First-principles data

Calculations on FeCoBO₄ (Pnma, #62) with r²SCAN yield a ΔHf of -1.9 eV/atom.